With DFT-LDA, we obtain for delafossite PdCoO2 a density of states within about 0.2 eV of the Fermi energy of 0.197 states/eV per atom and an average electron speed at the Fermi level of 4.411 10⁵ m/s.

With LDA+SOC, we obtain for Pt3Ag2Cu intermetallic (space group P-3m1, #164) a density of states within about 0.2 eV of the Fermi energy of 0.450 states/eV per atom.

Calculations on CaCdSi (calcium cadmium silicide) (space group P4/nmm, #129) (lattice parameters set to CaMgSi values) with DFT-LDA yield a density of states within about 0.2 eV of the Fermi energy of 0.226 states/eV per atom.

Calculations on Ti3Co2In3 intermetallic (space group P-62m, #189) (lattice parameters set to Zr3Co2In3 values) with HSE06 hybrid DFT yield a density of states within about 0.2 eV of the Fermi energy of 0.241 states/eV per atom.

Calculations on Pt5Pb intermetallic (space group Cmmm, #65) with HSE06 hybrid DFT yield a density of states within about 0.2 eV of the Fermi energy of 0.457 states/eV per atom, a VRH shear modulus G of 46.34 GPa, a polycrystalline Young's modulus (Hill) of 129.7 GPa, an isotropic Poisson ratio (VRH) of 0.399, a vL (polycrystal) of 3.719 km/s and an isotropic aggregate VS of 1.522 km/s.

With MVS, we obtain for Fr2CuCl5 (space group P4/mmm) a density of states within about 0.2 eV of the Fermi energy of 0.394 states/eV per atom, a spin polarization P close to the Fermi level of 60.62 % and a largest local spin magnetic moment μ_spin of 0.507 μB.

With DFT (PBEsol), we obtain for InAlPSb (space group R3m, #160) ((0001) plane strained biaxially by -2.4%) a density of states within about 0.2 eV of the Fermi energy of 0.146 states/eV per atom, a strain energy per atom of 10.59 meV atom⁻¹ and a mean biaxial stress (tension positive) of -2.484 GPa.

Calculations on ZrTiTe4 (space group P2/m) with HSE03+SOC (remark: doubtful) yield a density of states within about 0.2 eV of the Fermi energy of 0.236 states/eV per atom.

With optB86b-vdW, we obtain for TiAg4Al intermetallic (space group Cmmm, #65) a density of states within about 0.2 eV of the Fermi energy of 0.409 states/eV per atom.

With DFT-LDA, we obtain for Nb5MoSn2 (space group P-4m2) a density of states within about 0.2 eV of the Fermi energy of 1.163 states/eV per atom.

With DFT (PBEsol), we obtain for HgBiAs (mercury bismuth arsenide) (space group R3m, #160) a density of states within about 0.2 eV of the Fermi energy of 0.291 states/eV per atom, an average electron speed at the Fermi level of 7.737 10⁵ m/s, a VRH shear modulus G of 12.07 GPa, a polycrystalline Young's modulus (Hill) of 31.24 GPa, a c11 of 51.76 GPa and a c12 of 24.65 GPa.

Calculations on Rh4Ni intermetallic (space group I4/m, #87) (under an applied pressure of 2.5 GPa) with r2SCAN meta-GGA yield a density of states within about 0.2 eV of the Fermi energy of 1.438 states/eV per atom.